Relaxed structures from a DFT study of interstitial H near the interface of orthorhombic Hf0.5Zr0.5O2(100) on amorphous Al2O3

They can include metastable forms and reference structures, such as a clean host or a free molecule. Learned potentials proposed many of the starting structures, and made any amorphous part.

A periodic cell (Al54HHf25O181Zr25, charge +1), relaxed in r2SCAN:
286
Lattice="11.3069 0 0 0.0483 11.343 0 0 0 24.4208" pbc="T T T"
O 6.207 1.572 0.09
O 1.396 3.376 0.131
O 7.095 3.956 0.061
O 8.578 6.119 0.126
O 3.656 8.167 0.107
O 4.487 10.752 0.093
O 4.682 4.47 0.219
O 7.485 8.724 0.154
O 8.919 2.205 0.434
O 11.102 6.153 0.472
O 10.204 10.101 0.546
O 1.836 11.004 0.525
Zr 6.42 11.07 0.941
Zr 4.146 6.37 1.042
Zr 11.105 8.028 1.036
Zr 1.919 1.638 1.142
Zr 8.883 4.291 1.107
Hf 1.139 4.959 1.424
Hf 3.227 9.704 1.447
Hf 9.805 0.771 1.528
Hf 5.557 3.033 1.458
Hf 7.538 7.211 1.492
O 3.793 1.809 1.801
O 8.181 10.973 1.94
O 10.664 3.911 2.008
O 1.476 8.567 1.998
H 10.464 10.041 2.02
O 5.924 6.174 2.228
O 9.484 7.966 2.359
O 0.396 1.105 2.484
O 2.826 5.605 2.527
O 5.08 10.195 2.475
O 7.326 3.428 2.559
O 6.071 1.217 2.705
O 3.82 7.999 2.731
O 1.653 3.354 2.785
O 8.396 5.693 2.769
O 0.364 6.366 3.027
O 10.481 10.33 2.977
O 7.074 8.526 3.098
O 2.643 10.923 3.119
O 9.377 1.8 3.223
O 4.897 3.924 3.224
Zr 4.354 0.643 3.72
Zr 11.149 2.892 3.793
Zr 2.072 7.429 3.761
Zr 8.67 9.629 3.78
Zr 6.605 5.142 3.86
Hf 7.539 1.881 4.088
Hf 3.094 4.086 4.123
Hf 9.897 6.384 4.065
Hf 5.282 8.658 4.094
Hf 0.853 10.922 4.148
O 3.173 2.013 4.627
O 10.018 4.359 4.637
O 0.946 8.879 4.625
O 7.707 11.156 4.624
O 5.446 6.625 4.695
O 0.154 1.294 5.139
O 2.413 5.836 5.112
O 9.224 8.1 5.082
O 4.686 10.399 5.134
O 6.932 3.557 5.199
O 5.799 1.321 5.376
O 1.322 3.564 5.406
O 8.109 5.846 5.366
O 3.554 8.138 5.378
O 10.385 10.386 5.459
O 8.847 2.04 5.826
O 4.338 4.293 5.845
O 11.155 6.585 5.777
O 6.674 8.884 5.755
O 2.093 11.092 5.839
Zr 1.958 1.814 6.429
Zr 8.753 4.099 6.422
Zr 4.223 6.374 6.41
Zr 11.011 8.647 6.415
Zr 6.499 10.926 6.412
Hf 9.979 0.627 6.738
Hf 0.97 5.158 6.721
Hf 7.762 7.428 6.716
Hf 5.498 2.888 6.762
Hf 3.267 9.702 6.758
O 6.085 6.264 7.243
O 3.792 1.72 7.305
O 10.591 3.993 7.292
O 1.542 8.595 7.29
O 8.316 10.833 7.307
O 0.462 1.113 7.744
O 2.734 5.668 7.711
O 7.271 3.418 7.774
O 9.523 7.957 7.753
O 5.059 10.204 7.807
O 6.15 1.162 8.044
O 8.458 5.681 7.988
O 3.906 7.963 8.002
O 10.646 10.21 8.049
O 1.619 3.396 8.057
O 0.376 6.304 8.44
O 7.159 8.517 8.441
O 9.405 1.777 8.491
O 4.9 3.987 8.495
O 2.691 10.811 8.505
Zr 6.632 5.169 9.025
Zr 2.126 7.391 9.019
Zr 4.394 0.588 9.068
Zr 11.115 2.871 9.066
Zr 8.842 9.72 9.095
Hf 0.827 10.826 9.308
Hf 7.611 1.866 9.432
Hf 3.103 4.011 9.379
Hf 9.891 6.398 9.359
Hf 5.389 8.584 9.417
O 5.369 6.544 9.824
O 3.19 1.972 9.941
O 0.933 8.815 9.914
O 10.066 4.373 9.996
O 7.713 11.185 9.973
O 2.441 5.736 10.248
O 0.19 1.196 10.317
O 7.01 3.596 10.369
O 9.308 8.118 10.416
O 4.743 10.335 10.523
O 8.065 5.898 10.552
O 10.303 10.444 10.643
O 5.736 1.357 10.725
O 1.307 3.484 10.734
O 3.524 8.07 10.669
O 6.802 8.906 10.999
O 8.887 2.025 11.176
O 4.358 4.236 11.226
O 11.126 6.61 11.184
O 2.105 10.915 11.199
Zr 1.877 1.556 11.55
Zr 4.103 6.281 11.647
Zr 8.625 4.173 11.672
Zr 11.068 8.765 11.657
Zr 6.521 10.875 11.715
Hf 0.801 5.058 11.907
Hf 7.887 7.43 11.968
Hf 3.396 9.547 12.124
Hf 10.007 0.619 12.187
Hf 5.334 2.75 12.23
O 5.913 6.858 12.333
O 10.455 4.12 12.67
O 2.356 5.928 12.745
O 8.442 10.687 12.717
O 3.429 1.968 12.77
O 1.511 8.543 12.796
O 0.388 1.636 12.953
O 7.096 3.404 12.985
O 8.327 5.724 13.111
O 9.681 8.094 13.135
O 11.115 10.363 13.128
O 6.115 0.93 13.227
O 5.211 9.803 13.195
O 3.818 7.714 13.436
O 7.39 8.267 13.842
O 9.42 1.973 13.921
O 1.372 3.868 13.925
Al 5.629 7.812 13.892
O 2.871 10.456 13.909
Al 10.966 2.976 13.963
O 4.415 3.809 14.124
Al 2.111 7.17 14.056
Al 8.678 9.517 14.091
Al 2.898 2.898 14.196
Al 1.201 9.927 14.203
Al 7.909 2.728 14.378
O 0.315 6.372 14.464
Al 10.187 7.361 14.738
Al 7.678 5.745 14.753
O 5.926 6.09 14.777
Al 6.402 0.335 14.853
Al 4.214 9.96 15.017
Al 4.474 5.18 15.193
O 1.583 8.433 15.296
O 7.785 10.559 15.277
O 8.088 4.147 15.428
Al 0.967 4.966 15.409
O 2.759 5.827 15.362
O 10.037 9.055 15.413
O 6.99 1.816 15.518
O 5.259 8.527 15.493
O 2.374 2.091 15.565
O 10.808 3.871 15.599
O 0.778 10.984 15.646
O 8.93 6.603 15.737
O 5.073 11.323 15.827
Al 1.696 0.884 16.52
O 3.229 9.956 16.537
Al 11.015 9.973 16.594
Al 9.371 3.986 16.659
O 4.44 4.875 16.944
Al 6.11 8.134 16.994
Al 2.211 8.647 16.955
Al 8.207 10.298 16.972
Al 7.33 1.974 17.211
O 1.16 5.246 17.229
O 9.082 2.321 17.264
O 7.854 8.618 17.328
O 6.644 6.436 17.381
Al 2.924 5.669 17.467
O 9.812 10.906 17.457
Al 4.354 10.987 17.511
Al 8.548 6.871 17.627
O 7.3 0.283 17.79
O 0.498 1.371 17.756
O 3.099 7.39 17.765
O 0.715 9.179 17.821
O 2.827 0.652 17.883
O 6.455 3.21 17.93
Al 5.934 4.844 17.892
O 5.354 9.408 17.924
O 8.983 5.075 17.993
Al 10.135 1.21 18.175
O 10.306 7.15 18.305
Al 0.225 5.864 18.612
O 5.057 0.184 19.088
Al 1.66 1.094 19.189
O 3.104 5.359 19.293
Al 0.049 8.354 19.316
Al 6.93 0.076 19.512
O 1.22 7.02 19.492
O 7.889 6.812 19.647
Al 5.001 9.279 19.619
O 10.167 2.118 19.738
O 1.672 2.854 19.732
O 5.822 4.935 19.66
O 10.85 4.741 19.791
Al 3.061 7.265 19.752
O 3.207 9.226 19.83
Al 9.048 5.153 19.935
O 4.972 7.518 19.864
O 0.523 11.222 20.033
O 8.759 0.157 20.114
O 9.822 8.948 20.124
Al 3.048 3.894 20.233
O 6.803 1.644 20.327
O 4.44 2.832 20.322
Al 6.235 6.45 20.335
Al 0.072 3.19 20.385
O 8.124 3.736 20.353
O 6.487 9.961 20.402
O 2.76 0.564 20.541
Al 4.441 1.083 20.462
Al 6.265 3.384 20.463
Al 8.585 1.982 20.625
Al 10.256 10.611 20.729
Al 2.057 10.253 20.766
Al 8.783 7.743 20.897
O 0.798 8.961 20.982
O 9.349 6.17 21.502
O 3.056 7.173 21.802
O 2.501 4.306 21.928
O 5.027 0.31 21.979
O 0.217 2.737 22.091
O 6.413 6.242 22.062
O 7.886 8.623 22.113
Al 6.329 10.329 22.137
O 6.23 3.505 22.284
O 8.726 2.018 22.385
O 0.455 6.399 22.423
Al 0.245 8.163 22.441
O 2.832 10.091 22.407
O 10.311 10.455 22.498
Al 2.111 5.92 22.634
O 5.351 8.885 22.557
Al 3.631 8.545 22.798
Al 1.801 2.961 22.882
Al 3.656 0.138 23.113
Al 6.63 7.755 23.112
Al 10.039 6.003 23.246
O 2.744 1.595 23.382
Al 7.303 2.484 23.404
Al 10.179 2.464 23.358
Al 6.043 4.964 23.399
O 9.993 7.968 23.375
O 7.474 10.855 23.393
Al 8.875 9.531 23.489
O 9.927 4.21 23.648
O 0.942 8.941 23.829
Al 0.298 10.665 23.912
O 11.12 1.112 24.221
O 5.934 6.667 24.326
O 2.405 5.84 24.374

A periodic cell (Al54HHf25O181Zr25, charge +1), relaxed in r2SCAN:
286
Lattice="11.3069 0 0 0.0483 11.343 0 0 0 24.4208" pbc="T T T"
O 7.123 3.929 0.009
O 6.202 1.578 0.064
O 1.378 3.455 0.104
O 8.622 6.112 0.146
O 3.661 8.133 0.052
O 7.509 8.706 0.128
O 4.521 10.737 0.058
O 4.705 4.453 0.207
O 10.095 10.091 0.397
O 9.058 2.168 0.533
O 11.128 6.461 0.513
O 1.859 10.992 0.676
Zr 6.453 11.08 0.913
Zr 4.16 6.328 1.039
Zr 1.903 1.754 1.108
Zr 8.877 4.241 1.132
Zr 11.103 8.322 1.241
Hf 1.074 5.093 1.408
Hf 3.343 9.613 1.371
Hf 5.571 3.022 1.452
Hf 7.547 7.192 1.492
Hf 9.899 0.609 1.57
O 3.78 1.766 1.803
O 1.584 8.548 2.032
O 8.179 10.951 1.962
O 10.666 4.038 2.07
O 5.941 6.112 2.21
H 2.034 11.091 2.339
O 9.434 7.912 2.41
O 0.461 1.11 2.54
O 2.801 5.63 2.524
O 5.06 10.22 2.464
O 7.327 3.395 2.55
O 6.087 1.214 2.689
O 1.651 3.384 2.735
O 3.898 7.972 2.7
O 8.375 5.659 2.79
O 10.559 10.248 2.887
O 0.374 6.402 3.1
O 7.072 8.53 3.083
O 2.558 10.84 3.15
O 9.421 1.742 3.243
O 4.876 3.898 3.205
Zr 4.403 0.667 3.727
Zr 8.765 9.631 3.704
Zr 11.163 2.896 3.782
Zr 2.115 7.431 3.782
Zr 6.596 5.118 3.87
Hf 7.58 1.839 4.084
Hf 3.077 4.077 4.109
Hf 9.877 6.359 4.077
Hf 5.318 8.651 4.095
Hf 0.666 10.887 4.24
O 3.151 1.989 4.6
O 7.701 11.107 4.616
O 9.995 4.318 4.658
O 5.436 6.608 4.683
O 0.916 8.838 4.66
O 2.408 5.82 5.123
O 9.206 8.087 5.09
O 4.656 10.399 5.103
O 0.089 1.303 5.199
O 6.935 3.524 5.189
O 5.787 1.304 5.35
O 1.318 3.545 5.388
O 8.092 5.824 5.379
O 3.549 8.128 5.367
O 10.345 10.362 5.482
O 4.34 4.276 5.828
O 11.108 6.54 5.821
O 6.615 8.85 5.794
O 2.058 11.074 5.846
O 8.8 2 5.857
Zr 1.944 1.787 6.428
Zr 8.746 4.08 6.43
Zr 4.219 6.36 6.409
Zr 10.997 8.592 6.442
Zr 6.503 10.903 6.399
Hf 0.965 5.132 6.732
Hf 7.754 7.413 6.717
Hf 9.956 0.625 6.785
Hf 5.496 2.873 6.756
Hf 3.252 9.692 6.753
O 6.077 6.239 7.242
O 3.784 1.701 7.286
O 10.587 3.959 7.3
O 1.536 8.568 7.294
O 8.3 10.808 7.32
O 2.734 5.65 7.717
O 0.46 1.097 7.774
O 7.261 3.405 7.782
O 9.509 7.935 7.775
O 5.046 10.195 7.794
O 6.143 1.15 8.034
O 8.452 5.663 7.993
O 3.901 7.951 7.997
O 1.615 3.383 8.053
O 10.635 10.191 8.06
O 0.373 6.285 8.449
O 7.152 8.495 8.449
O 9.396 1.762 8.508
O 4.893 3.968 8.487
O 2.682 10.791 8.504
Zr 6.624 5.158 9.028
Zr 2.125 7.378 9.025
Zr 4.386 0.573 9.06
Zr 11.116 2.86 9.081
Zr 8.828 9.702 9.114
Hf 0.818 10.817 9.32
Hf 7.593 1.859 9.442
Hf 3.1 4.002 9.379
Hf 9.885 6.383 9.368
Hf 5.382 8.574 9.415
O 5.362 6.532 9.824
O 3.178 1.958 9.932
O 0.931 8.802 9.919
O 10.057 4.36 9.998
O 7.707 11.18 9.975
O 0.175 1.186 10.34
O 2.435 5.724 10.254
O 6.992 3.589 10.382
O 9.308 8.105 10.428
O 4.741 10.326 10.515
O 8.058 5.889 10.556
O 10.297 10.432 10.65
O 5.729 1.348 10.721
O 1.303 3.474 10.733
O 3.522 8.059 10.67
O 6.806 8.9 10.995
O 8.874 2.021 11.182
O 4.353 4.229 11.22
O 11.123 6.6 11.19
O 2.104 10.911 11.196
Zr 1.877 1.549 11.558
Zr 8.622 4.169 11.68
Zr 4.105 6.274 11.652
Zr 11.067 8.758 11.666
Zr 6.518 10.868 11.72
Hf 0.807 5.053 11.911
Hf 7.89 7.427 11.976
Hf 3.393 9.54 12.123
Hf 10.008 0.62 12.189
Hf 5.343 2.749 12.225
O 5.912 6.856 12.337
O 10.455 4.119 12.668
O 2.358 5.932 12.749
O 8.444 10.686 12.714
O 3.431 1.978 12.768
O 1.513 8.542 12.798
O 0.388 1.639 12.962
O 7.096 3.409 12.993
O 8.328 5.725 13.118
O 9.686 8.095 13.148
O 11.119 10.366 13.128
O 6.121 0.933 13.227
O 5.209 9.801 13.183
O 3.82 7.715 13.442
O 7.393 8.274 13.841
O 9.416 1.983 13.927
O 1.371 3.877 13.921
Al 5.632 7.817 13.895
O 2.873 10.462 13.901
Al 10.964 2.982 13.967
O 4.42 3.828 14.114
Al 2.112 7.174 14.061
Al 8.683 9.524 14.095
Al 2.904 2.916 14.19
Al 1.204 9.935 14.207
Al 7.911 2.748 14.391
O 0.322 6.38 14.471
Al 7.689 5.769 14.765
O 5.937 6.106 14.79
Al 10.198 7.375 14.76
Al 6.41 0.357 14.86
Al 4.219 9.969 15.012
Al 4.487 5.19 15.193
O 1.583 8.441 15.298
O 7.794 10.58 15.276
O 8.082 4.167 15.441
Al 0.971 4.971 15.412
O 2.769 5.831 15.366
O 10.044 9.074 15.42
O 6.974 1.848 15.527
O 5.274 8.545 15.491
O 2.382 2.114 15.564
O 10.805 3.885 15.597
O 0.782 10.998 15.646
O 8.937 6.62 15.75
O 5.071 11.338 15.812
Al 1.687 0.911 16.514
O 3.237 9.959 16.527
Al 11.028 9.985 16.604
Al 9.373 4.02 16.666
O 4.463 4.89 16.943
Al 6.127 8.163 16.994
Al 2.218 8.656 16.956
Al 8.226 10.323 16.971
Al 7.326 2.008 17.22
O 1.172 5.242 17.227
O 9.079 2.353 17.266
O 7.865 8.649 17.337
O 6.659 6.473 17.417
Al 2.935 5.673 17.458
O 9.829 10.929 17.46
Al 4.351 11.01 17.497
O 0.496 1.415 17.746
Al 8.566 6.905 17.684
O 7.319 0.313 17.774
O 3.102 7.396 17.769
O 0.731 9.191 17.827
O 2.808 0.647 17.872
Al 5.95 4.877 17.907
O 5.345 9.43 17.917
O 6.45 3.224 17.988
O 8.978 5.096 18.004
Al 10.136 1.241 18.164
O 10.341 7.166 18.268
Al 0.229 5.864 18.604
O 5.07 0.279 19.019
Al 1.657 1.098 19.182
O 3.113 5.356 19.282
Al 0.057 8.352 19.318
Al 6.911 0.101 19.485
O 1.225 7.012 19.499
Al 5 9.246 19.603
O 1.665 2.851 19.747
O 5.855 4.98 19.668
O 7.985 6.838 19.718
Al 3.067 7.249 19.75
O 10.173 2.095 19.755
O 10.85 4.736 19.776
O 4.991 7.504 19.861
O 3.224 9.222 19.855
Al 9.041 5.147 19.958
O 0.539 11.204 19.992
O 8.737 0.154 20.104
O 9.845 8.922 20.148
Al 3.049 3.892 20.218
O 4.443 2.844 20.282
O 8.126 3.704 20.322
Al 6.309 6.491 20.337
Al 4.456 1.094 20.439
O 6.795 1.636 20.369
Al 0.062 3.191 20.394
Al 6.27 3.39 20.391
O 6.434 10 20.352
O 2.772 0.568 20.534
Al 8.587 1.967 20.647
Al 10.251 10.615 20.675
Al 2.057 10.262 20.758
O 0.839 8.953 20.993
Al 8.913 7.716 21.131
O 9.326 6.015 21.564
O 3.048 7.162 21.784
O 2.514 4.294 21.917
O 5.03 0.311 21.962
O 0.194 2.734 22.104
O 6.433 6.272 22.073
O 7.765 8.722 22.056
Al 6.351 10.296 22.095
O 6.186 3.539 22.231
O 8.716 2.065 22.424
O 0.475 6.366 22.45
Al 0.289 8.128 22.43
O 2.792 10.112 22.438
O 10.313 10.586 22.432
O 5.316 8.897 22.538
Al 2.133 5.898 22.632
Al 3.614 8.551 22.744
Al 1.782 2.97 22.867
O 9.887 8.003 22.934
Al 3.673 0.154 23.096
Al 6.601 7.785 23.114
Al 7.209 2.492 23.305
Al 10.063 6.008 23.284
O 2.725 1.598 23.401
Al 10.18 2.462 23.43
Al 6.064 4.98 23.375
Al 8.865 9.588 23.413
O 7.453 10.88 23.384
O 10.041 4.226 23.765
Al 0.256 10.685 23.834
O 0.849 8.966 23.85
O 11.209 1.101 24.251
O 5.937 6.671 24.33
O 2.426 5.838 24.367

A periodic cell (Al54HHf25O181Zr25, charge +1), relaxed in r2SCAN:
286
Lattice="11.3069 0 0 0.0483 11.343 0 0 0 24.4208" pbc="T T T"
O 7.101 3.926 0.038
O 6.204 1.556 0.086
O 1.385 3.376 0.139
O 8.582 6.107 0.129
O 3.624 8.169 0.118
O 7.485 8.716 0.15
O 4.479 10.752 0.105
O 4.692 4.465 0.223
O 10.136 10.098 0.44
O 8.984 2.163 0.484
O 11.105 6.175 0.463
O 1.824 10.996 0.519
Zr 11.013 8.074 0.939
Zr 6.424 11.055 0.947
Zr 4.137 6.363 1.039
Zr 1.923 1.638 1.141
Zr 8.88 4.254 1.109
Hf 1.128 4.974 1.429
Hf 9.872 0.654 1.525
Hf 5.562 3.019 1.456
Hf 7.525 7.195 1.485
Hf 3.199 9.713 1.453
O 3.8 1.806 1.802
O 10.659 3.941 2.027
O 1.334 8.643 2.012
O 8.196 10.927 1.964
O 5.905 6.182 2.232
O 9.482 7.954 2.359
O 0.423 1.121 2.506
O 2.827 5.609 2.522
O 5.077 10.18 2.472
O 7.336 3.41 2.554
H 11.245 9.655 2.572
O 6.086 1.196 2.698
O 3.751 8.021 2.739
O 1.654 3.364 2.785
O 8.381 5.686 2.769
O 10.612 10.296 2.966
O 0.372 6.327 3.068
O 7.079 8.515 3.105
O 2.65 10.933 3.13
O 9.405 1.728 3.234
O 4.903 3.915 3.22
Zr 4.362 0.648 3.724
Zr 8.693 9.626 3.709
Zr 11.145 2.899 3.783
Zr 2.032 7.433 3.779
Zr 6.599 5.136 3.862
Hf 7.566 1.859 4.082
Hf 3.095 4.096 4.12
Hf 9.886 6.382 4.064
Hf 5.269 8.654 4.091
Hf 0.898 10.992 4.231
O 3.173 2.017 4.632
O 10.005 4.354 4.642
O 0.975 8.919 4.649
O 7.722 11.124 4.622
O 5.437 6.619 4.686
O 2.424 5.852 5.113
O 9.232 8.124 5.07
O 4.686 10.401 5.13
O 0.167 1.343 5.183
O 6.946 3.551 5.191
O 5.814 1.315 5.372
O 1.335 3.591 5.405
O 8.11 5.856 5.367
O 3.563 8.142 5.393
O 10.425 10.419 5.484
O 8.844 2.034 5.834
O 4.346 4.295 5.842
O 11.161 6.603 5.773
O 6.641 8.868 5.769
O 2.125 11.128 5.883
Zr 8.757 4.102 6.422
Zr 4.23 6.379 6.412
Zr 11.012 8.666 6.423
Zr 6.513 10.917 6.404
Zr 1.969 1.858 6.455
Hf 0.971 5.177 6.721
Hf 7.765 7.438 6.713
Hf 9.986 0.641 6.761
Hf 5.51 2.889 6.758
Hf 3.283 9.701 6.771
O 6.093 6.268 7.241
O 3.805 1.736 7.316
O 10.598 3.998 7.293
O 1.545 8.608 7.299
O 8.323 10.833 7.312
O 2.736 5.679 7.709
O 0.478 1.123 7.765
O 7.276 3.424 7.774
O 9.527 7.966 7.753
O 5.069 10.21 7.812
O 6.159 1.166 8.043
O 8.465 5.687 7.987
O 3.912 7.97 8.011
O 1.626 3.411 8.062
O 10.65 10.219 8.066
O 0.379 6.313 8.442
O 7.166 8.519 8.446
O 9.41 1.788 8.502
O 4.908 3.998 8.491
O 2.706 10.809 8.524
Zr 6.638 5.178 9.023
Zr 2.13 7.398 9.024
Zr 4.403 0.594 9.072
Zr 11.122 2.88 9.075
Zr 8.845 9.725 9.103
Hf 0.837 10.834 9.318
Hf 7.612 1.872 9.436
Hf 3.116 4.018 9.383
Hf 9.894 6.404 9.36
Hf 5.396 8.589 9.422
O 5.375 6.549 9.825
O 3.194 1.978 9.946
O 0.939 8.821 9.922
O 10.07 4.38 9.999
O 7.717 11.193 9.977
O 2.449 5.741 10.248
O 0.189 1.203 10.329
O 7.013 3.604 10.368
O 9.314 8.122 10.418
O 4.75 10.341 10.529
O 8.069 5.904 10.552
O 5.741 1.364 10.727
O 1.31 3.49 10.736
O 3.53 8.076 10.673
O 10.306 10.448 10.651
O 6.811 8.912 11.002
O 8.886 2.031 11.182
O 4.362 4.24 11.226
O 11.131 6.615 11.186
O 2.109 10.923 11.207
Zr 1.879 1.564 11.556
Zr 4.108 6.287 11.649
Zr 8.626 4.178 11.673
Zr 11.072 8.77 11.661
Zr 6.527 10.88 11.719
Hf 0.802 5.062 11.91
Hf 7.893 7.435 11.97
Hf 3.401 9.553 12.127
Hf 10.012 0.624 12.189
Hf 5.336 2.754 12.234
O 5.917 6.865 12.333
O 10.457 4.123 12.671
O 2.36 5.932 12.745
O 8.446 10.691 12.719
O 3.432 1.972 12.775
O 1.516 8.547 12.797
O 0.39 1.64 12.96
O 7.096 3.41 12.987
O 8.33 5.727 13.112
O 9.685 8.096 13.136
O 11.118 10.366 13.132
O 6.118 0.936 13.23
O 5.216 9.806 13.198
O 3.821 7.718 13.438
O 7.396 8.27 13.844
O 9.419 1.977 13.925
O 1.372 3.873 13.923
Al 5.634 7.817 13.892
O 2.876 10.46 13.911
Al 10.965 2.98 13.964
O 4.418 3.817 14.121
Al 2.114 7.173 14.056
Al 8.681 9.521 14.093
Al 2.9 2.907 14.196
Al 1.206 9.93 14.203
Al 7.906 2.73 14.379
O 0.317 6.374 14.463
Al 10.189 7.364 14.74
Al 7.679 5.748 14.753
O 5.928 6.094 14.775
Al 6.401 0.338 14.857
Al 4.217 9.959 15.019
Al 4.477 5.186 15.191
O 1.584 8.434 15.294
O 7.786 10.564 15.278
O 8.083 4.149 15.43
Al 0.968 4.968 15.408
O 2.761 5.829 15.362
O 10.037 9.058 15.414
O 6.983 1.822 15.521
O 5.265 8.529 15.493
O 2.376 2.106 15.568
O 10.806 3.875 15.598
O 0.781 10.988 15.646
O 8.932 6.603 15.737
O 5.071 11.325 15.827
Al 1.69 0.897 16.515
O 3.234 9.947 16.538
Al 11.017 9.976 16.592
Al 9.368 3.986 16.657
O 4.444 4.872 16.941
Al 6.114 8.135 16.992
Al 2.212 8.642 16.953
Al 8.209 10.3 16.972
Al 7.325 1.975 17.214
O 1.164 5.235 17.227
O 9.077 2.323 17.266
O 7.858 8.619 17.327
O 6.645 6.436 17.378
Al 2.926 5.662 17.467
O 9.814 10.908 17.456
Al 4.349 10.987 17.509
Al 8.548 6.869 17.627
O 0.492 1.389 17.747
O 7.294 0.283 17.785
O 3.098 7.384 17.765
O 0.714 9.171 17.812
O 2.819 0.65 17.875
Al 5.937 4.844 17.891
O 5.358 9.407 17.924
O 6.45 3.204 17.951
O 8.971 5.07 17.993
Al 10.132 1.214 18.174
O 10.309 7.136 18.291
Al 0.224 5.849 18.608
O 5.051 0.19 19.081
Al 1.653 1.094 19.18
O 3.103 5.351 19.293
Al 0.048 8.34 19.299
Al 6.918 0.072 19.507
O 1.218 7.006 19.486
O 7.889 6.81 19.647
Al 4.996 9.269 19.615
O 10.163 2.106 19.747
O 1.662 2.85 19.735
O 5.82 4.938 19.656
Al 3.057 7.258 19.749
O 10.842 4.729 19.785
O 3.205 9.221 19.82
Al 9.04 5.141 19.93
O 4.968 7.512 19.867
O 0.521 11.212 19.998
O 8.747 0.151 20.093
O 9.82 8.932 20.108
Al 3.041 3.886 20.232
O 6.794 1.633 20.339
O 4.433 2.826 20.305
Al 6.236 6.449 20.336
Al 0.064 3.182 20.395
Al 6.256 3.376 20.437
O 8.117 3.723 20.351
O 6.47 9.963 20.402
O 2.751 0.561 20.533
Al 4.432 1.079 20.46
Al 8.578 1.97 20.632
Al 10.25 10.606 20.684
Al 2.054 10.249 20.751
Al 8.784 7.734 20.903
O 0.803 8.952 20.954
O 9.341 6.149 21.497
O 3.046 7.171 21.805
O 2.496 4.293 21.928
O 5.014 0.312 21.983
O 0.202 2.728 22.101
O 6.415 6.241 22.064
O 7.875 8.628 22.102
Al 6.31 10.325 22.135
O 6.201 3.505 22.264
O 8.707 2.01 22.398
O 0.453 6.375 22.407
Al 0.251 8.138 22.398
O 2.827 10.092 22.399
O 10.311 10.473 22.439
Al 2.111 5.907 22.631
O 5.338 8.881 22.567
Al 3.616 8.544 22.804
Al 1.785 2.956 22.889
Al 3.647 0.135 23.12
Al 6.628 7.757 23.112
Al 10.035 5.979 23.237
O 9.988 7.958 23.316
O 2.742 1.597 23.387
Al 10.164 2.439 23.386
Al 7.253 2.468 23.362
Al 6.043 4.96 23.394
O 7.456 10.854 23.387
Al 8.874 9.561 23.461
O 9.927 4.193 23.657
O 0.93 8.943 23.782
Al 0.281 10.659 23.857
O 11.147 1.09 24.212
O 5.931 6.664 24.325
O 2.406 5.829 24.368
